First-principles data

Q: What does MACE-MPA-0 (machine-learned potential) give for AuAlSnSe<sub>4</sub> in I-4, tetragonal?
A: The bulk modulus is 30 GPa.

Q: What does r²SCAN give for Sr<sub>4</sub>SiGe<sub>3</sub> in Cm, monoclinic?
A: The bulk modulus is 43 GPa.

Task: estimate the MACE-MPA-0 (machine-learned potential) result for Ni<sub>5</sub>Ag<sub>2</sub>Sb in I4/mmm, tetragonal.
Answer: bulk modulus 140 GPa

Task: estimate the PET-MAD-S 1.6+D3(BJ) (machine-learned potential) result for RbKNaSb in P-3m1.
Answer: bulk modulus 14 GPa

Q: What does GGA-PBEsol give for CaBeAsH in P3m1, trigonal?
A: The bulk modulus is 68 GPa.

Task: estimate the rev-vdW-DF2 result for ScOCl in Pmmn, orthorhombic.
Answer: bulk modulus 38 GPa

Task: estimate the GGA-PBEsol result for YTiZrIr<sub>2</sub> in I-4m2, tetragonal.
Answer: bulk modulus 149 GPa

Q: What does MACE-MPA-0 (machine-learned potential) give for Sc<sub>3</sub>Pd<sub>2</sub>GaSn<sub>3</sub> in P-6, hexagonal?
A: The bulk modulus is 88 GPa.

Task: estimate the MACE-MPA-0 (machine-learned potential) result for Hf<sub>2</sub>V<sub>3</sub>Cu in R-3m, rhombohedral.
Answer: bulk modulus 122 GPa

Task: estimate the SevenNet-l3i5 (machine-learned potential) result for CsY<sub>2</sub>H<sub>7</sub> in Cmmm, orthorhombic.
Answer: bulk modulus 31 GPa

Q: What does MACE-MPA-0 (machine-learned potential) give for HgMg<sub>4</sub>O<sub>5</sub> in I4/mmm, tetragonal?
A: The bulk modulus is 117 GPa.

Q: What does r²SCAN give for K5CoSeO2 in P4/mmm?
A: The bulk modulus is 27 GPa.

Task: estimate the MACE-MPA-0 (machine-learned potential) result for FeNi4In5 in P4/mmm.
Answer: bulk modulus 110 GPa

Q: What does EAM (force field) give for Fe<sub>7</sub>Ni<sub>9</sub> in I4/mmm, tetragonal (remark: not the ground state; doubtful: it relaxed to a cell whose proportions differ from the given one's by over 8%)?
A: The bulk modulus is 143 GPa.

Task: estimate the EAM (force field) result for Ta2MoCo6Al3 in P4/mmm (remark: doubtful: it relaxed to a cell whose proportions differ from the given one's by over 8%).
Answer: bulk modulus 131 GPa

Task: estimate the PET-OMat-S (machine-learned potential) result for Ta<sub>3</sub>Rh in Cmcm, orthorhombic.
Answer: bulk modulus 201 GPa